Simulation summary

Crystal  System  Functional  Remark  Formation energy of the defect in the +1 charge state [eV]  Formation energy of the defect in the -1 charge state [eV]
F_O defect in amorphous InGaZnO4 with a low mass density of 5.53 g cm⁻³  at an O site originally bonded to Ga at 1.91 Å, Zn at 2.01 Å, Zn at 2.03 Å, Zn at 2.19 Å, Fermi level at the conduction band minimum, against ½F2 and ½O2  HISS  a learned potential made the glass; not checked against measurements; one site in one model  -0.73  -0.28